InMgZr6 (P4/mmm) | DFT-r2SCAN | magnitude of the In quadrupole coupling constant 15.3 MHz | highest In NQR frequency 2.56 MHz
AgSbSCl2 (Cmcm) | r²SCAN+rVV10 | magnitude of the Cl quadrupole coupling constant 16.8 MHz | highest Cl NQR frequency 8.74 MHz
BrNbO8Pb2Se2 (P21) | DFT-r2SCAN | magnitude of the Br quadrupole coupling constant 30.7 MHz | highest Br NQR frequency 16.8 MHz
MgCo5MnO12 (P1) | r²SCAN+U+rVV10 | magnitude of the Mn quadrupole coupling constant 11.7 MHz | highest Mn NQR frequency 3.52 MHz
C8H8F4I2N2 (P21/c) | r²SCAN+rVV10 | magnitude of the I quadrupole coupling constant 2067 MHz | highest I NQR frequency 620 MHz
Ba(BrO3)2 (C2/c) | DFT-r2SCAN | magnitude of the Br quadrupole coupling constant 343 MHz | highest Br NQR frequency 172 MHz
AlCo2Lu2 (Immm) | DFT-r2SCAN | magnitude of the Co quadrupole coupling constant 19.5 MHz | highest Co NQR frequency 4.15 MHz | principal component of the electric field gradient at the aluminum site 3.10 ×10²¹ V/m² | Al quadrupolar asymmetry parameter ηQ 0.78 | magnitude of the Al quadrupole coupling constant 11.0 MHz | highest Al NQR frequency 3.01 MHz
LaNaTe3Zn (Cmcm) | r²SCAN+rVV10 | magnitude of the La quadrupole coupling constant 28.5 MHz | highest La NQR frequency 6.10 MHz | principal component of the electric field gradient at the zinc site -2.65 ×10²¹ V/m² | Zn quadrupolar asymmetry parameter ηQ 0.55 | magnitude of the Zn quadrupole coupling constant 7.82 MHz | highest Zn NQR frequency 2.23 MHz
ordered NaMg0.5Zn0.5F3 (P21/c) | DFT-r2SCAN | magnitude of the Mg quadrupole coupling constant 0.623 MHz | highest Mg NQR frequency 0.167 MHz | principal component of the electric field gradient at the zinc site 0.43 ×10²¹ V/m² | Zn quadrupolar asymmetry parameter ηQ 0.91 | magnitude of the Zn quadrupole coupling constant 1.28 MHz | highest Zn NQR frequency 0.343 MHz
AcGeO6Sb (P-31c) | DFT-r2SCAN | magnitude of the O quadrupole coupling constant 4.55 MHz | highest O NQR frequency 1.22 MHz
AsBi2Se (R-3m) | r²SCAN+rVV10 | magnitude of the As quadrupole coupling constant 30.7 MHz | highest As NQR frequency 15.4 MHz | principal component of the electric field gradient at the selenium site 8.87 ×10²¹ V/m² | Se quadrupolar asymmetry parameter ηQ 0.00
CsInScTe3 (P21/m) | r²SCAN+rVV10 | magnitude of the Sc quadrupole coupling constant 5.90 MHz | highest Sc NQR frequency 1.25 MHz | principal component of the electric field gradient at the indium site 3.33 ×10²¹ V/m² | In quadrupolar asymmetry parameter ηQ 0.66 | magnitude of the In quadrupole coupling constant 62.2 MHz | highest In NQR frequency 9.99 MHz